Zr5Ge3O (#193) | r2SCAN | average QTAIM charge of Zr 1.35 e | average QTAIM charge of Ge -1.76 e | average QTAIM charge of O -1.45 e
MoZn (#11) | r2SCAN | average QTAIM charge of Mo 0.14 e | average QTAIM charge of Zn -0.14 e
Ra2LaIrO6 (#225) | r2SCAN | average QTAIM charge of Ra 1.62 e | average QTAIM charge of La 2.05 e | average QTAIM charge of Ir 2.04 e | average QTAIM charge of O -1.22 e
BaPd4Sn12 (#204) | r2SCAN | average QTAIM charge of Ba 1.22 e | average QTAIM charge of Pd -0.85 e | average QTAIM charge of Sn 0.18 e